Simulation summary

formula  space group  case  method  remark  result
tin titanium sulfide (SnTi2S6)  C2/m  -  rVV10  -  lowest ω_opt(Γ) (< 0 if imaginary) 41.99 cm⁻¹
Y3As2Bi  P-3m1  -  DFT (LDA)  -  theoretical energy band gap 0.00 eV
ordered Si0.5Ge0.5  P6_3/mmc  -  PET-MAD-S 1.6 (machine-learned potential)  -  energy relative to zinc blende 483.7 meV/atom
intermetallic Ba2MgIn3  Cm  at 2 GPa  N12  -  cell volume per atom 30.0 Å^3/atom
BaLi2HfSe3S  Cm  -  BEEF-vdW  -  formation energy from the elements -1.54 eV/atom
scheelite SrWO4  I4_1/a  +1.5% uniaxial strain along [110]  SOGGA  -  theoretical smallest valence-to-conduction band gap at the same k-point 4.456 eV
intermetallic Y2Ni2Ga  Immm  +0.75% biaxial strain in the (001) plane  DFT-HSE06  -  N(E) within ~0.2 eV of E_F 0.451 states/eV per atom; E_strained − E_unstrained 1.156 meV/atom; direction-averaged in-plane stress σ_ip (positive for tension) 1.336 GPa
PbSn4SeTe4  I4mm  +3% biaxial strain in the (100) plane, other dimensions held  r2SCANh  -  theoretical smallest valence-to-conduction band gap at the same k-point 0.762 eV
intermetallic MgHfCoGa  F-43m  on the lattice of MgHfRhGa  DFT-HSE06  -  lowest ω_opt(Γ) (< 0 if imaginary) 150.8 cm⁻¹
intermetallic CaIrSn  P4/nmm  at 6 GPa  DFT-HSE06  without LO-TO splitting  highest-frequency Γ mode without LO–TO splitting 237 cm⁻¹
intermetallic MnGa  P2_13  -  optB86b-vdW  -  magnetic moment per atom 1.39 μ_B/atom
intermetallic HfPt5  Cmmm  -  DFT-r2SCAN  -  ρ_calc 20.12 g/cc; ⟨d_NN⟩ 2.781 Å; a 3.950 Å; lattice parameter b 12.02 Å; unit-cell edge length c 4.013 Å; avg. NN distance at the Hf site (12 neighbors) 2.808 Å